TASK gives CdZn2SeTe2(100) surface (space group #119) (8.6 Å film) an E_vac − E_VBM of 5.46 eV.
HSE06 predicts that InGa2AsSb2(010) surface (space group #8) (4.3 Å film) has an E_vac − E_VBM of 5.32 eV.
r2SCAN gives a (001) thin film of Ni2PtF8 (about 8 Å thick (on the ordered crystal's own axes), with H for the outermost F) an E_vac − E_VBM of 6.49 eV.
HSE06 predicts that Pb2SnSTe2(11-20) surface (space group #164) (4.4 Å film) has an E_vac − E_VBM of 4.88 eV.
r2SCAN predicts that HgZn2Se2Te(11-20) surface (space group #156) (4.2 Å film) has an E_vac − E_VBM of 5.77 eV.
PBEsol gives Ga3NPSb(010) surface (space group #8) (7.5 Å film) an E_vac − E_VBM of 5.11 eV.
r2SCAN predicts that SrCa5Se6(010) surface (space group #12) (18.9 Å film) has an E_vac − E_VBM of 4.61 eV.
r2SCAN predicts that PbSnSe2(001) surface (space group #129) (12.1 Å film) has an E_vac − E_VBM of 3.87 eV.
TPSS predicts that the (010) surface of IrSb2 (space group P21/c) (6.6 Å film) has an E_vac − E_VBM of 4.55 eV.
PBEsol gives a two-dimensional crystal of Ge2AlTaO6 an E_vac − E_VBM of 5.83 eV.
PBEsol+D3(BJ) predicts that neutral Vac_Se (next to 3 Ga) in a sheet of ordered In0.25Ga0.75Se0.75S0.25 (48-atom cell) has an E_vac − E_VBM of 5.54 eV.
HSE06 predicts that a (001) film of CsAuTe (about 14 Å thick, with Rb for the outermost Cs) has an E_vac − E_VBM of 4.27 eV.
HSE06 gives LiSrBi(100) surface (space group #129) (9.6 Å film) an E_vac − E_VBM of 3.48 eV.
HSE12 gives Sb6S2Te7(110) surface (space group #12) (8.2 Å film) an E_vac − E_VBM of 5.43 eV.
HSE06 predicts that KNa2P(010) surface (space group #59) (12.8 Å film) has an E_vac − E_VBM of 2.89 eV.
PBEsol gives the (001) surface of SrNiO3 (space group Pnma) (5.3 Å film) an E_vac − E_VBM of 5.16 eV.
r2SCAN predicts that Cs2KIrH6(110) surface (space group #225) (6.2 Å film) has an E_vac − E_VBM of 3.08 eV.
r2SCAN predicts that Ca2Ti2SnO8(110) surface (space group #12) (10.5 Å film) has an E_vac − E_VBM of 6.38 eV.
mBEEF predicts that a sheet of rhombohedral CrCl3 (space group R-3) (2 layers) has an E_vac − E_VBM of 7.79 eV.
PBEsol gives BaO6Cl2(010) surface (space group #43) (10.0 Å film) an E_vac − E_VBM of 7.21 eV.
rVV10 predicts that a two-dimensional crystal of ordered Sn0.8Ge0.2S0.2Se1.8 (space group #8) (1 layer) (remark: doubtful) has an E_vac − E_VBM of 6.01 eV.
optB88-vdW predicts that the (001) surface of Sr2SnS3 (space group C2/c) (4.0 Å film) has an E_vac − E_VBM of 4.02 eV.
r2SCAN+D3(BJ)-ATM predicts that the (001) surface of VOF (space group P41212) (4.6 Å film) has an E_vac − E_VBM of 3.68 eV.
r2SCAN+D3(BJ)-ATM predicts that ZrSnS4(100) surface (space group #4) (12.5 Å film) has an E_vac − E_VBM of 6.76 eV.
HSE06 predicts that Li3YAs2(11-20) surface (space group #164) (12.6 Å film) has an E_vac − E_VBM of 4.13 eV.
BEEF-vdW predicts that ordered Sc0.4In0.4Ga0.2N(010) surface (space group #71) (9.1 Å film) has an E_vac − E_VBM of 4.42 eV.
r2SCAN gives a (110) thin film of ordered In0.5Ga0.5As (about 8 Å thick) an E_vac − E_VBM of 5.18 eV.
r2SCAN+rVV10 predicts that SrMgSn(100) surface (space group #62) (8.1 Å film) has an E_vac − E_VBM of 4.16 eV.
HSE06 gives Ca3Sc2HfAs6(010) surface (space group #12) (11.8 Å film) (remark: doubtful: this k-mesh is coarse for a metal) an E_vac − E_VBM of 4.33 eV.
r2SCAN gives ordered In0.2Ga0.8P0.8As0.2(11-20) surface (space group #160) (7.9 Å film) an E_vac − E_VBM of 5.49 eV.
r2SCAN+D3(BJ) gives ordered Mg0.4Zn0.6S0.2Se0.8(100) surface (space group #44) (8.0 Å film) an E_vac − E_VBM of 6.16 eV.
r2SCAN gives a (010) thin film of Sr2Zn3O5 (about 8 Å thick (on the ordered crystal's own axes), with Hg for the outermost Zn) an E_vac − E_VBM of 4.59 eV.